Simulation summary

AlB7N8 [Cmm2, #35], -1.5% strain applied along the [100] axis | GFN1-xTB (tight binding) | computed VBM–CBM gap: 2.2 eV
HfZrO4 [P-4m2, #115] | PW91 | computed VBM–CBM gap: 4.3 eV
SnCuPF [P4/mmm, #123] | WC | computed VBM–CBM gap: 0.0 eV
Ga6Al2TeSe7 [P3m1], -0.5% biaxial strain in the (10-10) plane | HSE06@PBE | computed VBM–CBM gap: 1.1 eV
MgZnO2 [P3m1, #156], biaxially strained by +3% in the (0001) plane, cell otherwise fixed | hybrid DFT (HSE06) | computed VBM–CBM gap: 3.2 eV [measured: Mg0.5Zn0.5O (alloy): band gap 4.5 eV (film, metastable solid solution)]
WTe2, 2D form | SCAN | computed VBM–CBM gap: 1.2 eV
Rb2LiMoF6 [Fm-3m, #225], lattice parameters set to Cs2LiMoF6 values | DFT (r2SCAN) | computed VBM–CBM gap: 3.0 eV
GeSi2N4 [Cc] | HSE06@PBE | computed VBM–CBM gap: 4.7 eV
FeTeSe [Pmn21], -0.75% uniaxial strain along [010] | B3LYP | computed VBM–CBM gap: 1.8 eV
ScYAl2O6 [P4/mmm, #123] | DFT-PBE | computed VBM–CBM gap: 1.8 eV
MnZn [Pm-3m, #221] | rSCAN | computed VBM–CBM gap: 0.0 eV
AuAlSe2 [P3m1, #156], lattice parameters set to AuGaSe2 values | PBE+D3(BJ)+SOC | computed VBM–CBM gap: 0.0 eV